Calculated properties

A surface Ni atom (bonded to H and 9 Ni; level with the adsorbate-free surface's top heavy atom; one of 2 alike) beside the adsorbed product of the step N2H4 → NHNH2* + H* (N2H4 dissociates at a bond to H) on bare Ni(111) (coverage 1.20 per nm²) was studied in r2SCAN ΔSCF on r2SCAN+rVV10 geometries (remark: the product may have lower forms; about the mean of a spin-split line), where its Ni 2p3/2 chemical shift referenced to the substrate's own Ni 2p3/2 line equals -0.19 eV, its Ni 2p3/2 CLS in the initial-state approximation, relative to the substrate peak equals -0.38 eV and its Ni 2p3/2 XPS shift due to final-state effects, measured from the substrate's own peak equals 0.19 eV.
Within PBEsol ΔSCF on r2SCAN+rVV10 geometries, a surface Ni atom (bonded to 4 Si, and to Cl of the adsorbate; 0.1 Å above the adsorbate-free surface's top heavy atom) beside intact adsorbed SiCl2 on bare Pnma-NiSi(010) (shortest cell edge along b) (surface coverage 0.89 nm⁻²) (remark: its lab check passed, but had no case like this; the thin slab distorts; the surface is metastable, as it has a lower form; at best metastable, as a reacted form is lower) is found to have a Ni 2p3/2 chemical shift referenced to the substrate's own Ni 2p3/2 line of -0.87 eV.
A Ni atom (in C3NiO3; bonded to 3 C, and to O of the surface) of the adsorbed product of the step Ni(CO)4 → Ni(CO)3* + CO on hydroxylated α-Al2O3(0001), with 15.3 bridging OH per nm² (coverage 0.73 per nm²) was studied in PBEsol ΔSCF on r2SCAN+rVV10 geometries (remark: not checked against measurements; the product may have lower forms; less sure for a transition metal in a compound), where its Ni 2p3/2 binding energy shift relative to Ni bonded to 4 C in gas-phase Ni(CO)$_4$ equals -2.55 eV.